wurtzite Al₀.₆₇Sc₀.₃₃N(0001) capacitor with short-circuited Pt(111) electrodes, 8 cation planes thick, ordered alloy with zigzag chains of the rarer cation, fcc Pt strained to fit the film, abrupt single-domain model, with 1/3 N added for each outermost cation at its top interface, polarized toward the top interface by PBEsol with a finer k-mesh on r2SCAN+rVV10 geometries (remark: not checked against measurements; includes any change in the interface's reconstruction) -> energy relative to the stoichiometric interface (N₂ reference at 0 K, uncorrected) 0.18 eV per N added
a shorted capacitor of wurtzite Al0.67Sc0.33N (0001) between Mo(110) electrodes, 8 cation planes thick, ordered alloy with zigzag chains of the rarer cation, bcc Mo strained to fit the film, abrupt single-domain model, with 1 N added for each outermost cation at its top interface, polarized away from the top interface by r2SCAN+rVV10 (remark: not checked against measurements; an electrode reconstructed; includes any change in the interface's reconstruction) -> energy relative to the stoichiometric interface (N₂ reference at 0 K, uncorrected) -0.74 eV per N added
a shorted capacitor of wurtzite Al0.67Sc0.33N (0001) between Ti-ended TiN(111) electrodes, 8 cation planes thick, ordered alloy with zigzag chains of the rarer cation, rock-salt TiN strained to fit the film, abrupt single-domain model, with 2/3 N added for each outermost cation at its top interface, polarized toward the top interface by LDA on r2SCAN+rVV10 geometries (remark: not checked against measurements; the electrode is strained by up to 5.6%; includes any change in the interface's reconstruction) -> energy relative to the stoichiometric interface (N₂ reference at 0 K, uncorrected) -2.91 eV per N added
wurtzite Al₀.₆₇Sc₀.₃₃N(0001) capacitor with short-circuited Al(111) electrodes, 8 cation planes thick, ordered alloy with zigzag chains of the rarer cation, fcc Al strained to fit the film, abrupt single-domain model, with 1 N added for each outermost cation at its top interface, polarized away from the top interface by PBEsol on r2SCAN+rVV10 geometries (remark: not checked against measurements; an electrode reconstructed; an electrode reconstructed in the reference capacitor; includes any change in the interface's reconstruction) -> energy relative to the stoichiometric interface (N₂ reference at 0 K, uncorrected) -2.57 eV per N added